First-principles data

yttrium-doped wurtzite GaN (16.7% of cation sites), (0001) thin film under +1% biaxial strain, one quasirandom Ga₄₀Y₈N₄₈ supercell
functional: DFT-LDA
remark: not checked against measurements
kt²: 8.0 %

electron-impact dissociative attachment of GeFI gas forming GeI and F⁻
functional: r²SCAN-D4//ωB97X-D3(BJ)
remark: not checked against measurements
thermochemical threshold Eth(0 K): 1.99 eV

non-crystalline HfO₂ with 6.7 surface OH groups per square nanometer, reaction [C4H10N]* + HfCl4 → Cl* + [C4H10N]HfCl3 at a full inhibitor layer of butylamine (bound by BuNH2 + OH* → C4H10N* + H2O; 4.2 per nm²), less one molecule per cell,, 1.19 nm² supercell
functional: r²SCAN+rVV10
remark: not checked against measurements; in the adsorbed product the ligand only bridges to the surface; one patch of a glass that a learned potential made
ΔE_rxn (separated reactants → adsorbed products): -1.46 eV

vacancy-compensated Sc-doped Hf₀.₅Zr₀.₅O₂ (monoclinic, P21/c) with 12.5% Sc on cation sites and 3.12% vacancies on O sites, in-plane cell vectors of the polar phase's (111) plane scaled by +2% biaxial strain, own orientation of lowest energy, one special quasi-random Hf₁₄Zr₁₄Sc₄O₆₂ cell
functional: r²SCAN+rVV10
remark: not checked against measurements
orientationally averaged static dielectric constant, clamped cell: 19.3
strain-clamped static relative permittivity normal to the film, long axis at about 55° and twofold axis at about 55° to the normal, which lies in the obtuse angle: 20.3
mean optical dielectric constant: 4.77
smallest principal component of the clamped static dielectric tensor: 16.9
middle eigenvalue of the static dielectric tensor at fixed strain: 20.4
largest principal static εr at constant strain: 20.5

a-InGaZnO (In:Ga:Zn = 2:1:1), Ga atom (bonded to 4 O; 2.75 Å from the defect) at interstitial H (charge -1; as a hydroxyl; nearest metals Zn at 2.5 Å, Ga at 2.8 Å, In at 2.8 Å, In at 3.0 Å and In at 3.0 Å)
functional: r2SCAN meta-GGA
remark: such values missed their lab check; a learned potential made the glass; it may ionize in a larger cell; metals trap two of the electrons, and in HSE06 such forms are almost never as stable as charge +1
⁷¹Ga C_Q: -18.7 MHz
EFG asymmetry parameter η: 0.53

gaseous FeH(CO)2, name: dicarbonylhydridoiron
functional: r²SCAN-D4//ωB97X-D3(BJ)
remark: not checked against measurements
VDE (anion): 2.44 eV

H/Ge(100)-(2×1) (1 ML, one H per dimer atom), adsorbed product of the step Ge-H* + Hf(NEtMe)4 → Ge-Hf(NEtMe)3* + HNEtMe, surface coverage 0.78 nm⁻²
functional: r²SCAN on r²SCAN+rVV10 geometries
remark: the product may have lower forms
adsorbate-induced VL shift vs. the surface before adsorption: -0.83 eV

beta-silicon nitride (#176), point defect Siᵢ, charge +1, spin 1/2, about S6 symmetry, nucleus: N with 3 Si at 1.75 to 1.77 Å, 2.52 Å from the atom with the most spin, mean of 6 alike
functional: r²SCAN on HSE06 geometries
CQ(¹⁴N): -1.74 MHz
N↑ − N↓ in the atom's Voronoi cell: 0.024 electrons

Ge-H oxidation of GeH₂(GeH₃)-H (Ge cluster model) by H₂O₂(aq), one-step oxidation, [etchant] = 1 M, 3 extra explicit H2O
functional: ωB97M-V/C-PCM//B3LYP-D4
remark: this method missed its lab check; B3LYP-D4 and ωB97M-V disagree, so the saddle may be misplaced; probably too high, as this functional overestimates saddles with a long O-O bond; ωB97M-V's barriers for Ge and SiGe are far above those from measured etch rates
activation free energy at 25 °C (largest rise from the reactants or any earlier minimum): 180.4 kJ mol⁻¹
base-10 logarithm of the per-bond Eyring rate in s⁻¹ at 25 °C and an etchant concentration of 1 mol L⁻¹: -18.8

α-cristobalite SiO2(101) with 4.9 single silanols per nm², etch step (*O)3Sn(OH) + HF(g) + H2O(g) → (*O)3SnF + H2O(g) + H2O(g) (HF replacing OH, with H2O as the proton's relay; Sn in place of the reacting Si atom), 1.63 nm² cell
functional: r²SCAN+rVV10
ΔE_ZPE (separated reactants → separated products): 0.00 eV

bare WC(0001), ending in W, reaction Ru(EtCp)2 → C14H17Ru* + H* (by C-H scission; Ru(EtCp)2 = bis(ethylcyclopentadienyl)ruthenium), lateral cell area 0.88 nm², under 10 Pa of gas
functional: transition-state theory on rev-vdW-DF2//r²SCAN+rVV10
remark: this method missed its lab check on sticking probabilities; crowded by its periodic images
lg(k_rev/s⁻¹), T = 250 °C: 4.2
lg of the reactive collision probability at the surface at 250 °C: 0.0

monoclinic zirconia, point defect Fᵢ, charge -1, atom: Zr with 7 O at 2.07 to 2.36 Å and 1 F at 2.44 Å, 2.4 Å from the defect
functional: r²SCAN ΔSCF
remark: such values missed their lab check, which had only other elements
Zr 3d core-level shift (CLS) referenced to the ideal bulk crystal: 0.11 eV
initial-state component of the zirconium 3d XPS chemical shift, referenced to the defect-free host: 0.18 eV
final-state term of the Zr 3d CLS (referenced to the defect-free bulk): -0.07 eV

gas-phase dissociative electron attachment e⁻ + MoCpF2 → MoF2⁻ + Cp
functional: r²SCAN-D4//ωB97X-D3(BJ)
remark: not checked against measurements; a ground state's spin is unsure
thermochemical threshold Eth(0 K): 2.12 eV

tungsten (#229), point defect Iᵢ, energetically most favorable site, I–W coordination number 9, host W moved off regular sites, I supplied by HI releasing H₂
functional: PBEsol on rescaled r²SCAN geometries
remark: not checked against measurements; the small cell strains the interstitial, raising its energy
E_sol (no ZPE): 13.84 eV
impurity solution energy after r2SCAN zero-point correction: 13.88 eV

a free-standing (011) film of 3 cation layers cut from monoclinic (P21/c) Hf0.5Zr0.5O2, Hf and Zr in alternate planes, bare
functional: LDA on r²SCAN+rVV10 geometries
remark: not checked against measurements
specific surface energy (mean of both faces): 1.90 J m⁻²
energy difference E − Em (m: bulk monoclinic P21/c phase): 1484.8 meV per cation
abs(E_vac(top face) − E_vac(bottom face)): 0.70 eV

thermal ALD of PtSi on Si-terminated PtSi(011) (axes b < a < c) from Pt(CH2CHCH2)2, then SiH3Cl, doses: 10 Pa for 2 s then 100 Pa for 10 s, with 5 s purges
functional: a mean-field microkinetic model on rev-vdW-DF2 (worse than guessing on published processes)
remark: this model missed its lab check; growth from the precursor alone may be false; the model has no sink for the precursor's carbon, so any that stays limits growth; some by-products' volatility is assumed; saturation is unsure, as dense layers rebuild the surface; no growth of PtSi, with solid C favoured; that may be false, as this functional puts deposition too far uphill
net Pt deposition per ALD cycle at 100 °C: 0.00 atoms/nm²
net Si deposition per ALD cycle at 100 °C: 0.00 atoms/nm²

elementary step Ni(CO)₄* → Ni(CO)₃* + CO* over the Al/Ni termination of NiAl(110) after deposition of 12.8 Al atoms per nm², surface cell area 0.94 nm²
functional: RPBE//rev-vdW-DF2
remark: the saddle has no imaginary mode on a rigid slab; the surface itself rearranges
transition-state energy relative to the gas-phase reactant: 1.67 eV

reaction NiCp(NO)* → Ni(cyclo[CCHCHCHCH])(NO)* + H* on Ni(111)
functional: r²SCAN+rVV10//rev-vdW-DF2
remark: the same calculation in rev-vdW-DF2 missed its lab check
activation energy from the adsorbed reactant: 0.86 eV
transition-state energy relative to the gas-phase reactant: -1.71 eV

short-circuited MoN(0001)/Hf₀.₅Zr₀.₅O₂(111)/MoN(0001) capacitor with a polar Pca2_1 film and N-terminated electrodes, film thickness 6 cation planes, chemically ordered alloy, NiAs-structured MoN strained in-plane to match the film, atomically sharp interfaces, single-domain state, P measured from cubic fluorite
functional: PBEsol with a finer k-mesh on r²SCAN+rVV10 geometries
remark: the same calculation in HSE06 missed its lab check; the electrode is strained by up to 5.4%; an electrode reconstructed
Schottky barrier for electrons ΦBn (P away from the contact): 2.65 eV
electron SBH at the interface on the head side of the polarization vector: 2.42 eV
hole barrier Φh at the interface with negative bound polarization charge: 1.36 eV
hole barrier Φh at the interface with positive bound polarization charge: 1.58 eV

reaction Rh(EtCp)(chd)* → Rh(EtCp)* + chd* on Rh(211), chd: 1,3-cyclohexadiene
functional: rev-vdW-DF2
remark: this method puts whole depositions too far uphill
reaction energy E_rxn, non-interacting separate adsorbates: -1.78 eV

(CH₂)_S in free-standing monolayer 2H-MoS₂
functional: r²SCAN+rVV10
remark: not checked against measurements
formation energy when neutral (from graphite, H2 gas and α-S): 2.17 eV

clean (110) facet of Mo, dicarbonyl(methylcyclopentadienyl)(nitrosyl)molybdenum adsorbed on a full inhibitor layer of (dimethylamino)trimethylsilane (bound by SiMe3(NMe2) → SiC5H14N* + ½ H2; 2.0 per nm²), less one molecule per cell,, 1.54 nm² supercell
functional: transition-state theory on rev-vdW-DF2//r²SCAN+rVV10
remark: not checked against measurements; the adsorbed molecule has taken so much charge that it has all but reacted; with estimated vibrations
Ea(molecular desorption, 250 °C) in the Arrhenius rate law: 6.31 eV
decadic logarithm of the molecular desorption rate constant in s⁻¹ at 150 °C: -53.8
decadic logarithm of the molecular desorption rate constant in s⁻¹ at 250 °C: -39.4
decadic logarithm of the molecular desorption rate constant in s⁻¹ at 350 °C: -29.7

reaction AlH(CF₃)(g) → Al(CF₃)(g) + H(g)
functional: ωB97M-V//ωB97X-D3(BJ)
remark: not checked against measurements
bond dissociation energy at 0 K: 1.71 eV

amorphous ternary oxide containing indium and zinc in a mole ratio of 5 to 1, Zn atom (bonded to 4 O at 1.92 to 1.97 Å), pristine structure from quench run 2
functional: LAK on r²SCAN geometries
remark: such values missed their lab check; a learned potential made the glass
QCC C_Q for Zn-67: -17.0 MHz

model native oxide of Cu: Cu₂O(100), bridging OH coverage 5.6 per nm², acetic acid adsorbed, 1.43 nm² supercell
functional: transition-state theory on r²SCAN+rVV10
remark: not checked against measurements
Ea(molecular desorption, 250 °C) in the Arrhenius rate law: 0.85 eV
log10 of the attempt frequency for molecular desorption in s⁻¹ at 250 °C: 17.3
decadic logarithm of the molecular desorption rate constant in s⁻¹ at 150 °C: 7.2
decadic logarithm of the molecular desorption rate constant in s⁻¹ at 250 °C: 9.1
decadic logarithm of the molecular desorption rate constant in s⁻¹ at 350 °C: 10.4
decadic logarithm of the molecular desorption rate constant in s⁻¹ at 450 °C: 11.3

baddeleyite-type (P21/c) ZrO₂ with 3.12% of O sites left empty and no charge compensation of the vacancies, clamping: polar-phase (001) plane at +2% biaxial strain, orientation: lowest in energy for this phase, cell: Zr₃₂O₆₂
functional: r²SCAN+rVV10
remark: not checked against measurements
computed bandgap energy (counting any defect levels): 1.03 eV

the gas-phase reaction Ru(C2H5)Cp(CO)2 + SiH(NH2)3 → RuHCp(CO)2 + Si(NH2)3(CH2CH3), second reactant: a molecular model of a hydride on nitride; surface modeled: silicon nitride
functional: PW6B95-D3(BJ)//ωB97X-D3(BJ)
remark: not checked against measurements
enthalpy of reaction at 298 K: -65.4 kJ mol⁻¹

low-density amorphous structure of InGaZnO₄ at 5.24 grams per cubic centimetre, In atom (with a share of the trapped electrons; neighbours O at 2.11, 2.15, 2.29 and 2.42 Å; nearest metal Zn at 2.61 Å; 2.18 Å from the defect) at an O vacancy holding one H (charge -1; as H on metal; the missing O was bonded to 1 In, 1 Ga and 1 Zn; nearest metals Zn at 1.5 Å, Ga at 1.9 Å, In at 2.2 Å, Zn at 2.7 Å and In at 3.1 Å)
functional: r2SCAN meta-GGA
remark: a learned potential made the glass; metals trap two of the electrons, and in HSE06 such forms are almost never as stable as charge +1
excess s-electron population in the atomic sphere over that of the same atom in the absence of the defect: 0.19

clean Si0.5Ge0.5(001)-2×1, band of the umbrella of SiH3 bonded to Si (one mode per cell) at the reacting site after the step SiH4(g) → SiH3* + H* (at the two atoms of one dimer (bare Si and bare Si)), cell area 2.5 nm²
functional: GGA-PBEsol
remark: not checked against measurements; the product may have lower forms; rough, from few k-points
IR intensity per cell summed over both in-plane directions: 170 km/mol

a-InGaZnO (In:Ga:Zn = 1:1:4), O atom (bonded to 4 Zn; 3.02 Å from the defect) at an O vacancy holding one H (charge +1; as H on metal; the missing O was bonded to 4 Zn; nearest metals Zn at 2.0 Å, Zn at 2.0 Å, Zn at 2.0 Å, Zn at 3.0 Å and Zn at 3.4 Å)
functional: r2SCAN meta-GGA
remark: such values missed their lab check; a learned potential made the glass; the sign means little, as η is near 1
nuclear quadrupole coupling constant C_Q of ¹⁷O: -1.66 MHz
EFG asymmetry parameter η: 0.96

gaseous difluorocarbene (CF2), F atom (bonded to C; one of 2 alike), isolated molecule
functional: r²SCAN+rVV10
d_F-C: 1.30 Å

O-site vacancy in amorphous quaternary In–Ga–Zn–O, In:Ga:Zn = 2:1:3, averaged over O sites coordinated by 1 In, 2 Ga and 1 Zn
functional: r2SCAN meta-GGA
remark: a learned potential made the glass; not checked against measurements
energy relative to the mean O site, charge state +2: -0.02 eV